First-principles data

The reaction O-H* + Si2H6 → O-SiH2(SiH3)* + H2 on methylated amorphous SiO2 with 2.8 Si-CH3/nm² and 1.4 OH/nm² (model of SiOCH) (1.45 nm² surface unit cell) was studied in ωB97M-V//r2SCAN+rVV10 (remark: r2SCAN+rVV10 missed its lab check on barriers; one patch of a glass that a learned potential made; the slab may have a lower form), where its energy barrier with respect to the adsorbed state equals 1.75 eV and its E_TS − E(separated reactants) equals 1.27 eV. Within r2SCAN, Au interstitial in a-Ta50Si20N30 (largest interstitial voids as initial sites, relaxed, arithmetic mean over sites) (remark: a learned potential made the glass) is found to have an electrons lost by Au at its resting site (Bader analysis) of -1.29 e, a Bader atomic volume of Au in the relaxed resting position of 21.6 Å3, a magnetic moment on Au at its relaxed site of 0.0 Bohr magnetons and a d_NN of Au at its relaxed site of 2.43 angstrom. An In atom (bonded to 5 O; to 6 O without the defect; 3.94 Å from the defect) at an O vacancy holding one H (charge -1; as H on metal; the missing O was bonded to 1 In, 2 Ga and 1 Zn; nearest metals Zn at 1.8 Å, In at 2.2 Å, Ga at 2.4 Å, Ga at 3.1 Å and Zn at 3.4 Å) in amorphous In-Ga-Zn oxide (In:Ga:Zn = 1:2:1) was studied in HSE06 on r2SCAN geometries (remark: such values missed their lab check, which had only other elements; a learned potential made the glass; it may ionize in a larger cell; metals trap two of the electrons, and in HSE06 such forms are almost never as stable as charge +1; the sign means little, as η is near 1), where its QCC C_Q for In-115 equals -254 MHz. Within binary-encounter-Bethe (BEB) theory on Hartree-Fock orbitals with an ωB97M-V threshold, gaseous SiMe3(OtBu) (name: (tert-butoxy)trimethylsilane) (remark: not checked against measurements) is found to have a peak total electron-impact ionisation cross-section of 23.3 Å² and an incident electron energy at maximum ionization cross section of 76 eV. a single Mo adatom on uncoated RuAl(110) was studied in RPBE (remark: the same calculation in r2SCAN+rVV10 missed its lab check on barriers), where its lowest-barrier direction's hop activation energy equals 1.288 eV. monoclinic (P21/c) ZrO2 with Gd on 6.25% of the cation sites and Nb on 6.25% of the cation sites (stress-free, one quasi-random Zr28Gd2Nb2O64 cell) was studied in PBEsol, where its direction-averaged clamped-strain static permittivity equals 21.7, its smallest eigenvalue of the static ε_r tensor at zero strain change equals 17.4, its middle eigenvalue of the static dielectric tensor at fixed strain equals 22.8 and its largest eigenvalue of the static dielectric tensor at fixed strain equals 24.8. F-substituted, initially bare wurtzite ZnO(10-10) (6.0 O nm⁻² removed, 2 F added per O removed) (surface unit cell of 1.34 nm²) was studied in HSE06//r2SCAN+rVV10, where its ΔV_vac relative to the unmodified surface, referenced to the bulk-like potential in the slab interior equals 1.48 eV. one Pd atom on free-standing graphene with a divacancy whose 4 rim atoms are replaced by O (at the transition state for passing through) was studied in r2SCAN+rVV10, where its absolute out-of-plane displacement from the sheet mid-plane equals 1.98 angstrom, its Q_B(Pd) equals 0.46 e, its Hirshfeld spin population of Pd, N↑ − N↓ equals 0.00 Bohr magnetons, its total spin moment of the cell equals 0 Bohr magnetons, its minimum Pd–C distance equals 1.90 angstrom and its minimum Pd–O distance equals 1.96 angstrom. interstitial H in amorphous Ga-Zn oxide (Ga:Zn = 1:2) (156-atom sample no. 4, Fermi level at the conduction band minimum, against ½H2) was studied in DD-PBE0 (remark: a learned potential made the glass; not checked against measurements), where its E_f at the most stable site (q = +1) equals -0.25 eV, its formation energy at the energetically preferred site for net charge -1, taking only the hydride form for the -1 state equals -0.25 eV and its most-stable-site formation energy (charge -1, OH plus two adjacent trapped electrons) equals -0.15 eV. A C atom (bonded to 3 H and O) of gaseous methanol (MeOH) (isolated molecule) was studied in RPBE ΔSCF on r2SCAN+rVV10 geometries, where its carbon 1s ionisation energy referred to the vacuum level and calibrated against one measured line equals 292.44 eV and its XPS chemical shift of C 1s vs. C bonded to 4 H in CH4(g) equals 1.59 eV. Within r2SCAN, a Ga atom (bonded to 4 O; 2.80 Å from the defect) at interstitial H (charge +1; as a hydroxyl; nearest metals In at 2.6 Å, In at 2.6 Å, Ga at 2.8 Å, Zn at 3.1 Å and In at 3.1 Å) in low-density a-InGaZnO4 model with ρ = 5.53 g·cm⁻³ (remark: not checked against measurements; a learned potential made the glass; includes a lasting rearrangement of the glass; without the cell's charged background, about 0.2 eV higher per unit of positive charge; with the core hole its sign may differ) is found to have an initial-state gallium 1s core-electron binding energy minus its mean value in the film without defects of 0.33 eV and an initial-state Ga 1s core-level binding energy shift relative to the same atom in the defect-free structure of 0.05 eV. Tetrakis(ethylmethylamido)hafnium adsorbed on a full inhibitor layer of butanal (bound by butanal → C4H7O* + ½ H2; 4.0 per nm²) on clean (110) surface of tungsten (1.48 nm² surface unit cell) was studied in r2SCAN+rVV10 (remark: not checked against measurements), where its adsorption energy of the intact molecule, negative when bound equals -0.75 eV. The reaction SiMe3(NMe2) → C5H14NSi* + H* (by C-H scission; SiMe3(NMe2) = (dimethylamino)trimethylsilane) on bare Cu(111) (0.88 nm² cell, gas at 10 Pa) was studied in transition-state theory on optB88-vdW//r2SCAN+rVV10 (remark: r2SCAN+rVV10 missed its lab check on sticking probabilities), where its Arrhenius activation energy referenced to the adsorbed state at 250 °C equals 0.82 eV, its decadic logarithm of the rate coefficient in s⁻¹ for reaction out of the adsorbed state at 250 °C equals 5.4, its decadic logarithm of the reverse reaction rate constant, k in s⁻¹, at 250 °C equals 9.6 and its log10 of the reactive uptake coefficient at 250 °C equals -5.6. Within PW6B95-D3(BJ)//ωB97X-D3(BJ), the product complex for the gas-phase abstraction reaction MoO2Cl2 + CH3 → MoO2Cl + CH3Cl (multiplicity: doublet) (remark: not checked against measurements) is found to have a ΔH(298 K) relative to separated reactants of -5.0 kJ/mol. Within PBE0-D3(BJ)//ωB97X-D3(BJ), the reaction InO2(g) + e⁻ → InO⁻(g) + O(g) (remark: not checked against measurements) is found to have a thermochemical threshold at 0 K of 0.26 eV. Within r2SCAN + T-matrix and Boltzmann transport, Ga substituting for Al in zinc-blende AlP (neutral charge state) (remark: this method missed its lab check) is found to have a κ_L at room temperature with 1 × 10¹⁷ defects/cm³ of 106 W m-1 K-1, a κ_lat(300 K) at a defect concentration of 1×10¹⁸ cm⁻³ of 105 W m-1 K-1, a 300 K lattice thermal conductivity at a defect density of 1E19 cm-3 of 96.1 W m-1 K-1, a κ_L at room temperature with 1 × 10²⁰ defects/cm³ of 62.3 W m-1 K-1 and a κ_ph (T = 300 K, n_def = 1 × 10²¹ cm⁻³) of 25.4 W m-1 K-1. A surface N atom (bonded to 5 Ti, and to Al of the adsorbate; 0.1 Å above the adsorbate-free surface's top heavy atom) beside intact adsorbed AlMe2Cl on bare TiN(100) (coverage 0.86 per nm²) was studied in RPBE ΔSCF on r2SCAN+rVV10 geometries (remark: its lab check passed, but had no case like this), where its N 1s XPS peak position on a Fermi-referenced binding-energy scale calibrated with one measured line equals 397.19 eV and its ΔE_B(N 1s) relative to the substrate line equals -0.03 eV. Within r2SCAN, a Ga atom (bonded to 5 O; 3.52 Å from the defect) at an O vacancy holding one H (charge -1; as H on metal; the missing O was bonded to 3 Ga; nearest metals Ga at 1.7 Å, Ga at 1.9 Å, Ga at 2.2 Å, Ga at 2.7 Å and Ga at 3.2 Å) in amorphous Ga2O3 (a-Ga2O3) (remark: not checked against measurements; a learned potential made the glass; metals trap two of the electrons, and in HSE06 such forms are almost never as stable as charge +1; without the cell's charged background, about 0.2 eV higher per unit of positive charge; with the core hole its sign may differ) is found to have an initial-state gallium 1s core-electron binding energy minus its mean value in the film without defects of 0.17 eV and an initial-state Ga 1s core-level binding energy shift relative to the same atom in the defect-free structure of 0.03 eV. Within r2SCAN, O_i defect in amorphous In-Ga oxide, cation ratio In:Ga = 1:5 (at a site where it rests at charge 0 as a peroxide ion, with O bonded to Ga at 1.96 Å, Ga at 1.98 Å, and O bonded to In at 2.06 Å, In at 2.26 Å, Fermi level at the conduction band minimum, against ½O2) (remark: a learned potential made the glass; not checked against measurements, and a related check on crystals missed; a single hole may be bound too weakly; one site in one model) is found to have a charged-state formation energy (q = -1) of -0.03 eV. gaseous NH2Cl was studied in PBE0-D3(BJ), where its N-H internuclear separation (center-ligand) equals 1.015 angstrom, its N-Cl internuclear separation (center-ligand) equals 1.734 angstrom, its intrinsic atomic orbital (IAO) charge of the central N atom equals -0.68 e and its atoms-in-molecules (AIM) charge of the central N atom equals -0.77 e. The reaction MoCl5 → MoCl5* (between the inhibitors) at a full inhibitor layer of butanal (bound by butanal → C4H7O* + ½ H2; 3.8 per nm²) on clean (0001) surface of ruthenium (1.57 nm² supercell, gas pressure 10 Pa) was studied in transition-state theory on rev-vdW-DF2//r2SCAN+rVV10 (remark: not checked against measurements; from a constrained structure, not a true saddle; the adsorbed precursor is ionized, so this holds only at about one per cell; the product can fall back, so it assumes a further step that takes 1 s; the top may be a constrained point on the way into the layer; with estimated vibrations), where its log10(r_net / s⁻¹) per site at 250 °C, competing reactions neglected equals 0.2, its log10(r_net / s⁻¹) per site at 400 °C, competing reactions neglected equals -3.0 and its log10(r_net / s⁻¹) per site at 550 °C, competing reactions neglected equals -5.0. gaseous B(NMe2)2 (name: bis(dimethylamido)boron) was studied in ωB97M-V//ωB97X-D3(BJ), where its energy of the relaxed cation relative to the cation at the neutral geometry equals -1.64 eV. Mg replacing In near the interface of an amorphous HfO2 layer on amorphous In2O3 (3.0 Å from interface 1 on the amorphous In2O3 side) was studied in r2SCAN (remark: one site in one model; shallow levels aren't counted; includes a wider rearrangement of the stack), where its stable charge state at the VBM of amorphous In2O3 equals 1 e and its stable charge state with the Fermi level at the conduction band minimum of a-In2O3 equals -1 e. La substituting for Hf paired with an O vacancy at the 180° domain wall on (010) in polar orthorhombic (Pca2₁) HfO2 (wall: locally Pbca with tetragonal pattern reversed and polar layers in register, charge: +1, defect positions: (0, 0, 0) and (-0.25, -0.25, -0.25) in nonpolar parent cell, site: O (CN 3), wall area per complex: 53 Å², wall motion: O crosses cation plane) was studied in r2SCAN on r2SCAN+rVV10 geometries (remark: not checked against measurements; the defect changes its form as the wall passes; a layer can be half reversed, so the wall's places are only nominal; uncorrected for its images' field, which can attract the wall), where its E_a for the wall step through the defect, easier direction equals 0.733 eV, its energy barrier for the domain wall to step through the defect in the harder direction equals 1.893 eV, its highest overall energy barrier for domain-wall motion past the defect in the easier direction equals 0.980 eV and its ΔE_barrier for the DW to pass the defect, overall, harder direction equals 2.100 eV.